Simulation summary

Ni3P (I-4) by r2SCAN → shear modulus 63 GPa, Young's modulus 173 GPa
ZrTa2Se6 (P-31m) by r²SCAN+D4 → bulk modulus 37 GPa
BeTe (F-43m) by HSE06 → calculated least direct gap 4.47 eV, density 5.07 g/cm³, energy above competing phases -500 meV/atom; vs measured: smallest direct gap 4.2 eV, density 5.1 g/cm³ (zincblende)
BiCoSb14Te24 (Cm) by r²SCAN+rVV10 (remark: the magnetic order is undecided) → largest atomic moment 2.34 μB, magnetisation 0.03 T, size of the spin polarisation at Fermi level 6 %, lead of parallel spins over the best other order -5 meV per magnetic atom
Au2Ge (Pbcn) by r2SCAN → volume 18.9 Å³/atom
Sc2Rh6P (Fm-3m), H interstitial by r2SCAN → binding energy of one added H atom 0.12 eV, volume that one added H atom takes up 2.1 Å³, change of the cell's net moment with one H atom added 0.00 μB
Sc6TcBi2 (P-62m) by r2SCAN → formation energy -0.56 eV/atom
Sc2TiO5 (Cmc21), substitutional Bi on the Ti site by r²SCAN, against HSE06's band edges → defect's donor level, below the conduction-band bottom 2.46 eV, defect's acceptor level, above the valence-band top 2.52 eV, defect's deepest level, from the nearer band edge 2.46 eV
BaPt3Cu2 (P6/mmm) by LDA → mean energy of a set of vacancies 1.66 eV
Ba2TiS4 (Pnma) by r²SCAN+rVV10 → net magnetic moment 0.00 μB/atom
DyBiSe3 (Pnma) by r²SCAN+rVV10 → binding energy of a hydrogen-like acceptor 17.4 meV, orbital radius of a hydrogen-like acceptor 13.9 Å, static permittivity that screens a point charge 29.9
CeGa2 (P6/mmm), (10-11) surface by r2SCAN (remark: on (10−11), next to Ce and Ga) → energy of H2's fragments side by side in r2SCAN -0.79 eV